Computed values

LDA run on Ag4Se5Sn (001) surface (#87), 10.9 Å slab (remark: doubtful: it includes the strain energy of another functional's geometry) finished: surface energy γ = 0.50 J m-2
HSE run on Ge2In3RhY3 (#189) finished: calculated bandgap energy = 0.00 eV
HSE run on GaNaO2, slab cut parallel to the (010) plane, roughly 7 angstroms thick finished: EA = 2.86 eV
HSE03 run on InLa4Zn2 (10-11) surface (#166), 8.9 Å slab finished: work function = 2.83 eV
GGA-PBEsol run on C5Si2Sn (#82) finished: average volume per atom = 10.2 Å³/atom
HISS run on Rb2AuCuTe2, (100) film, about 8 Å thick (on the ordered crystal's own axes), with K for the outermost Rb finished: EA = 2.25 eV
HSE06+D3 run on Se10Sn4Ti (#12) finished: a = 23.20 Å, b lattice parameter = 3.761 Å, unit-cell parameter c = 9.160 Å, crystallographic density Dx = 5.608 g/cm³, mean NN distance = 2.651 Å, conventional unit cell angle β = 103.5 °
r²SCAN run on Ba5CaMg4 (P4/mmm), (101) surface, 12.6 Å film finished: mean NN distance = 3.722 Å, distance between the top and bottom atomic planes of the slab = 12.12 Å, shortest interatomic distance = 3.317 Å
GGA-PBEsol run on Fe2Hf3Si4 (010) surface (#12), 7.8 Å slab finished: work function = 4.52 eV
HSE run on Al6As3In2P5 (#156), neutral As_Al defect (site 4 of 6), supercell size: 64 atoms finished: calculated maximum gap around the Fermi energy = 0.505 eV, calculated highest occupied to lowest unoccupied eigenvalue gap = 0.505 eV
r2SCAN+rVV10 run on Pb4SSnTe4 (#8), Bi_Te defect (site 4 of 4), 1/12 substitution finished: ΔE_sub = 1.43 eV
MS0 run on AlIn7P2Sb6 (#6), Se_P defect (next to 4 In), 1/4 substitution finished: calculated highest occupied to lowest unoccupied eigenvalue gap = 0.000 eV
GAM run on Au5Cu4Ga2 (#12) (remark: doubtful: it includes the strain energy of another functional's geometry) finished: formation energy per atom = -0.07 eV/atom
HLE16 run on FrTl2F7 (Cmmm), neutral F interstitial, 30-atom cell finished: net spin magnetic moment per cell = 0.998 Bohr magnetons, highest spin magnetic moment among all atomic sites = 0.653 Bohr magnetons
HSE run on Pd3Pt (#187) finished: density of states N(E) averaged over approximately EF ± 0.2 eV = 1.358 states/eV per atom, mean Fermi velocity ⟨vF⟩ = 3.549 10⁵ m/s
HSE run on OSrTeZn (11-20) surface (#186), 6.2 Å slab finished: calculated Eg (direct) = 3.249 eV
LDA run on GeI2 (#186), Au_Ge defect, 1/8 substitution (remark: doubtful) finished: net spin magnetic moment per cell = 0.007 Bohr magnetons, highest spin magnetic moment among all atomic sites = 0.002 Bohr magnetons
HSE run on CuAg3Al4O8 (R-3m) finished: crystallographic density Dx = 6.009 g/cm³, mean NN distance = 1.938 Å, a = 5.758 Å, unit-cell parameter c = 17.99 Å, mean nearest-neighbour (NN) distance of copper for a coordination number of 2 = 1.938 Å, mean nearest-neighbour (NN) distance of silver for a coordination number of 2 = 2.076 Å
r²SCAN run on AgCu3In4Te8 (#8) finished: average volume per atom = 31.4 Å³/atom
HSE run on CuNiPd (110) surface (#107), 9.4 Å slab (remark: doubtful: the cells may be in different spin or electronic states, so their differences needn't come from the stated change) finished: work function = 4.58 eV
WC run on Ag3Au8, slab cut parallel to the (100) plane, approximately 13 Å thick, {510} in cubic notation, with copper replacing the outermost gold finished: calculated bandgap energy = 0.00 eV
HSE run on LiO6ScTi2 (#26), neutral V_O defect (next to 1 Li and 2 Ti), supercell size: 40 atoms finished: average outward relaxation of the first-neighbor shell around the defect = 0.029 Å, greatest distance moved by any host atom = 0.084 Å
r²SCAN run on HfO8SiTi2 (#10), neutral Si_Ti defect, pure-element reservoirs, 48-atom supercell finished: formation energy E_f = 2.03 eV
HSE run on AsC2Hf4Se (#187) finished: density of states N(E) averaged over approximately EF ± 0.2 eV = 0.269 states/eV per atom
CHGNet 0.3.0+D3(BJ) (machine-learned potential) run on As2In6P5Zn (#5), two widely spaced dopants finished: pair binding energy (negative = bound) = -0.048 eV
HSE run on trirutile-type F6GeLi2 (101) surface, 8.1 Å slab finished: mean NN distance = 1.825 Å, distance between the top and bottom atomic planes of the slab = 6.814 Å, shortest interatomic distance = 1.775 Å
GGA-PBEsol run on MoNb3 (#225), neutral V_Nb defect (next to 8 Nb), supercell size: 32 atoms finished: density of states N(E) averaged over approximately EF ± 0.4 eV = 1.050 states/eV per atom
GGA-PBEsol run on K2O2Pb (#2), F_O defect (site 1 of 4), 1/16 substitution finished: ΔE_sub = -1.04 eV
r²SCAN run on Bi2FeHf3Zr3 (#189), Ta_Zr defect, 16.7% Ta-doped finished: a = 7.843 Å, unit-cell parameter c = 3.621 Å, average distance from the impurity site to the 13 nearest atoms = 3.234 Å, volumetric strain based on volume per atom = -1.506 %
MACE-MPA-0 (machine-learned potential) run on CsH4KPd (#119), Ba_Cs defect, 1/4 substitution finished: ΔE_sub = -1.23 eV
LDA run on MgO4Se (#82), As_O defect, 1/16 substitution finished: net spin magnetic moment per cell = 1 Bohr magnetons, highest spin magnetic moment among all atomic sites = 0.356 Bohr magnetons
GGA-PBEsol run on BaPt4Si4 (#87) finished: lowest optical phonon frequency at Γ (imaginary shown as negative) = 33.05 cm-1